First-principles data

| Formula | Method | Closest C(ads)–Al(surf) contact [Å] | Longest carbon-carbon bond length in the adsorbate [Å] | r(C–H) within the adsorbate [Å] |
|---|---|---|---|---|
| CH2CHCC surface species on a Ni2Al3(10-11) slab with aluminum termination | rev-vdW-DF2 | 1.98 | 1.50 | 1.10 |